* CaAgGe₂(001) surface (Pnma), t_film = 11.1 Å: HSE06 hybrid DFT average DOS within approximately ±0.2 eV of the Fermi level 0.216 states/eV per atom
* Sc₃RhCo₂(101) surface (P4/mmm), t_film = 5.9 Å: r2SCAN meta-GGA magnetic moment per atom 0.30 μB per atom
* MgNi₂Cu₃(0001) surface (R3̄m), t_film = 18.8 Å: DFT-LDA (remark: doubtful) average DOS within approximately ±0.2 eV of the Fermi level 0.690 states/eV per atom
* hexagonal diamond Si (P63/mmc), Mn substituting for Si, 1 in 72: vdW-DF-C09 (remark: doubtful: it includes the strain energy of another functional's geometry) substitution energy 2.43 eV
* Sr₂TiPd₃As₄ (P4̄m2): DFT (PBEsol) bulk modulus B0 97 GPa
* Bi₂O₂Se(001) surface (C2/c), t_film = 8.6 Å: HISS theoretical minimum direct band gap 3.122 eV
* CuAu2Te4 (C2/m), neutral Cu vacancy, 28-atom cell: DFT (PBEsol) mean outward NN displacement Δr around the defect -0.071 Å, maximum host-atom displacement 0.094 Å
* AuAg₁₄Bi (Amm2), neutral antisite bismuth on the silver sublattice (site 5 of 7), vs. pure elements, 32 atoms/cell: PET-OMAD-S (machine-learned potential) energy of formation 0.38 eV
* CuInTe2 (Pmn21), neutral Cu interstitial, 32-atom cell, from the pure elements: DFT (PBEsol) energy of formation 0.95 eV
* ordered Sn₀.₇₅Si₀.₂₅O₂ (P3): SevenNet-0 (machine-learned potential) E_f -1.69 eV atom⁻¹
* NaAgN₂O₄(100) surface (Fdd2), t_film = 9.6 Å: mTASK VBM depth below vacuum 5.28 eV
* Tl2HSBr (P21/m): DFT (PBEsol) E_f -0.50 eV atom⁻¹
* Ruddlesden-Popper Sr₃Fe₂O₆(101) surface (I4/mmm), t_film = 11.2 Å: PBEsol+DMFT (remark: not the ground state) largest persistent d-electron local moment in the paramagnet 4.697 Bohr magnetons, maximum short-time (τ = 0) d-shell moment 4.726 Bohr magnetons
* Y5PtZn4 (P4/mmm), (110) surface, 7.5 Å film: r²SCAN+SOC average DOS within approximately ±0.2 eV of the Fermi level 0.865 states/eV per atom
* AlBN2 (P-4m2), (100) surface, 9.8 Å film: PET-OMat-S (machine-learned potential) γ_surf 1.79 J/m²
* VO₃ (C2/m), nitrogen incorporated on the oxygen sublattice (site 4 of 6), substituted fraction x = 1/24: rVV10 maximum local spin moment 0.575 Bohr magnetons